[r2SCAN+rVV10] YSiTe3 in P-31m, at 600 K: median speed (heat carriers along the worst direction) = 1.1 km/s, median lifetime (heat carriers along the worst direction) = 26 ps
[r2SCAN with spin–orbit coupling] HgTl₂SiSe₄ in I-42m, tetragonal, p-type transport (remark: The undoped crystal's own electrons and holes change the coefficient by 10 μV/K or more up to 10¹⁸ per cm³ at 900 K, and the second set's often at heavier doping and lower temperature too. Those values hang on the gap, and on giving electrons and holes the same relaxation time. r2SCAN usually makes a gap too narrow. HSE06 gives these bands a gap of 1.10 eV): Seebeck coefficient at 900 K (doping 1e+18 per cm³) = 421 μV/K, Seebeck coefficient at 900 K (doping 1e+19 per cm³) = 441 μV/K, Seebeck coefficient at 900 K (doping 1e+20 per cm³) = 252 μV/K, Seebeck coefficient at 900 K (doping 1e+21 per cm³) = 108 μV/K
[r2SCAN+U] harmunite (monocalcium ferrite): energy above hull = 0.0 meV/atom, density = 4.80 g/cm³ [experiment: density 4.68 g/cm³]
[r2SCAN] Li₆UO₆ (hexalithium uranate) in R-3m, rhombohedral, temp. 300 K: lattice thermal conductivity = 11 W/(m K), isotopically pure lattice thermal conductivity = 11 W/(m K), lattice thermal conductivity in 100 nm grains = 6.8 W/(m K), lattice thermal diffusivity = 4.1 mm²/s, isochoric heat capacity = 2.66 MJ/(m³ K), heat capacity weighted anharmonic linewidth percent of frequency = 2.5
[r2SCAN+rVV10] AgYTe₂ in P-42₁m, tetragonal, temp. 300 K: frequency below which heat is carried in 100 nm grains (50%) = 36 cm-1, frequency below which heat is carried in 100 nm grains (90%) = 149 cm-1
[r2SCAN] ordered Sc₀.₁₂₅Al₀.₈₇₅N in Cm, monoclinic: mean static permittivity = 8.9, mean polar phonon = 108 meV, mean phonon = 63 meV
[r2SCAN+U] CrZnP₂O₇ in P-1, triclinic: rms displacement at 298 K (Zn, a) = 0.082 Å, rms displacement at 298 K (Zn, b) = 0.079 Å, rms displacement at 298 K (Zn, c) = 0.101 Å, rms displacement at 298 K (Cr, a) = 0.083 Å, rms displacement at 298 K (Cr, b) = 0.068 Å, rms displacement at 298 K (Cr, c) = 0.108 Å
[HSE06] C₈H₈Br₂CoN₄ in I4₁22, tetragonal: electronic permittivity = 3.06, refractive index = 1.75, birefringence = 0.010, reflectance below the gap = 0.074, electronic polarisability = 26.6 Å³ per formula unit
[r2SCAN and r2SCAN+rVV10] SnHfS₄ in P2/m, monoclinic: highest polar longitudinal frequency = 342 cm-1
[HSE06 with spin–orbit coupling] BeNaAs in P6₃/mmc, hexagonal: undoped conductivity over relaxation time (900 K) = 0.00012 ×10¹⁸ per Ω m s
[r2SCAN with spin–orbit coupling] Sn2Sb2Te5 in P-3m1 (remark: The undoped crystal's own electrons and holes change the coefficient by 10 μV/K or more up to 10¹⁹ per cm³ at 300 K, up to 10²⁰ at 600 K and up to 10²⁰ at 900 K, and the second set's often at heavier doping and lower temperature too. Those values hang on the overlap, and on giving electrons and holes the same relaxation time. r2SCAN can close a real gap. HSE06 gives these bands no gap): undoped Seebeck coefficient (a, 300 K) = 77 μV/K, undoped Seebeck coefficient (a, 600 K) = 74 μV/K, undoped Seebeck coefficient (a, 900 K) = 48 μV/K
[r2SCAN and r2SCAN+rVV10] Zn₃(AsO₄)₂·8H₂O in C2/m, monoclinic: static dielectric constant = 6.7
[r2SCAN with spin–orbit coupling] GaLaBaO₄ in P2₁2₁2₁, orthorhombic, electron carriers: Seebeck coefficient at 600 K (doping 1e+18 per cm³) = -656 μV/K, Seebeck coefficient at 600 K (doping 1e+19 per cm³) = -459 μV/K, Seebeck coefficient at 600 K (doping 1e+20 per cm³) = -267 μV/K, Seebeck coefficient at 600 K (doping 1e+21 per cm³) = -94 μV/K
[r2SCAN] ScGdS₃ in Pnma, orthorhombic, temp. 600 K: lattice thermal conductivity = 1.2 W/(m K), isotopically pure lattice thermal conductivity = 1.2 W/(m K), lattice thermal conductivity in 100 nm grains = 1.0 W/(m K), lattice thermal diffusivity = 0.62 mm²/s, isochoric heat capacity = 1.88 MJ/(m³ K), heat capacity weighted anharmonic linewidth percent of frequency = 5.3
[r2SCAN+rVV10] stannite Cu2CdSiTe4 in I-42m, at 600 K: median free path (heat carriers) = 53 nm, median speed (heat carriers) = 1.9 km/s, median lifetime (heat carriers) = 22 ps
[r2SCAN with spin–orbit coupling] AgBS2 in I-42d, electrons: Seebeck coefficient at 300 K (doping 1e+18 per cm³) = -369 μV/K, Seebeck coefficient at 300 K (doping 1e+19 per cm³) = -182 μV/K, Seebeck coefficient at 300 K (doping 1e+20 per cm³) = -55 μV/K
[HSE06 with spin–orbit coupling] ordered GeSe₀.₇₅S₀.₂₅ in Pmn2₁, orthorhombic, electron carriers: Seebeck coefficient at 300 K (doping 1e+18 per cm³) = -474 μV/K, Seebeck coefficient at 300 K (doping 1e+19 per cm³) = -284 μV/K, Seebeck coefficient at 300 K (doping 1e+20 per cm³) = -139 μV/K, Seebeck coefficient at 300 K (doping 1e+21 per cm³) = -50 μV/K
[r2SCAN] NiBaO₂ in Cmcm, orthorhombic: Frohlich coupling (hole) = 5.6, Frohlich coupling (electron) = 4.8
[r2SCAN with spin–orbit coupling] BaMgSe₂O₈ in R-3, rhombohedral, electron carriers: Seebeck coefficient at 900 K (doping 1e+18 per cm³) = -563 μV/K, Seebeck coefficient at 900 K (doping 1e+19 per cm³) = -366 μV/K, Seebeck coefficient at 900 K (doping 1e+20 per cm³) = -180 μV/K
[r2SCAN] MgSrBaSb₂ in Cmc2₁, orthorhombic: powder d = 7.93 pm/V, largest d with pump and harmonic polarised alike = 12.5 pm/V, Miller ratio = 0.018 pm/V
[r2SCAN+U] Ta₂Ni₄O₉ in P-3c1, trigonal, temp. 600 K: median free path (heat carriers) = 35 nm, median speed (heat carriers) = 3.1 km/s, median lifetime (heat carriers) = 8.5 ps
[r2SCAN] ScSrSi₄N₇ in P6₃mc, hexagonal: largest shear thickness coupling k2 = 0.1 %, largest clamped film e31f = 0.17 C/m², largest harvesting figure = 0.2 GPa
[r2SCAN with spin–orbit coupling] AgBi2RhO6 in R3, electrons (remark: The undoped crystal's own electrons and holes change the coefficient by 10 μV/K or more up to 10¹⁹ per cm³ at 300 K, up to 10²⁰ at 600 K and up to 10²⁰ at 900 K, and the second set's often at heavier doping and lower temperature too. Those values hang on the gap, and on giving electrons and holes the same relaxation time. r2SCAN usually makes a gap too narrow. HSE06 gives these bands a gap of 0.86 eV): Seebeck coefficient at 900 K (doping 1e+18 per cm³) = -100 μV/K, Seebeck coefficient at 900 K (doping 1e+19 per cm³) = -105 μV/K, Seebeck coefficient at 900 K (doping 1e+20 per cm³) = -143 μV/K, Seebeck coefficient at 900 K (doping 1e+21 per cm³) = -136 μV/K
[PBEsol] Ti₁₅Si₉C in P6₃mc, hexagonal: resistivity at 300 K = 88.0 μΩ cm
[r2SCAN] ZrCa₂S₄ in Pbam, orthorhombic: isochoric specific heat at 298 K = 0.534 J/(g K)
[r2SCAN+U] RbCrS₂O₈ in P-3, trigonal: rms displacement along one axis at 298 K (Rb) = 0.141 Å, rms displacement along one axis at 298 K (Cr) = 0.078 Å, rms displacement along one axis at 298 K (S) = 0.080 Å, rms displacement along one axis at 298 K (O) = 0.109 Å
[r2SCAN] Pt₂LaSrAs₂ in P-3m1, trigonal: plasma energy (a) = 4.4 eV, plasma energy (c) = 0.56 eV
[r2SCAN and r2SCAN+rVV10] BiCa₂Ba₂PO in I4mm, tetragonal: highest polar longitudinal frequency = 355 cm-1
[r2SCAN with spin–orbit coupling] Sr₆CaSnB₆O₁₈ in R-3, rhombohedral, electron carriers: highest power factor over relaxation time (300 K) = 3.3 ×10¹⁰ W/(m K² s), highest power factor over relaxation time (600 K) = 8.4 ×10¹⁰ W/(m K² s), highest power factor over relaxation time (900 K) = 13 ×10¹⁰ W/(m K² s)
[r2SCAN] dehydrated K-natrolite (Al₂K₂Si₃O₁₀): rms displacement at 298 K (Si, a) = 0.094 Å, rms displacement at 298 K (Si, b) = 0.091 Å, rms displacement at 298 K (Si, c) = 0.087 Å, rms displacement at 298 K (O, a) = 0.129 Å, rms displacement at 298 K (O, b) = 0.119 Å, rms displacement at 298 K (O, c) = 0.124 Å
[r2SCAN] Li2CaHfF8 in I-4: elastic constant (C16) = 11.9 GPa
[r2SCAN with spin–orbit coupling] LaLuO₃ (lanthanum lutetium oxide) in R-3, rhombohedral, electron carriers: highest power factor over relaxation time (with a coefficient of at least 100 microvolt per K, 300 K) = 3.4 ×10¹⁰ W/(m K² s)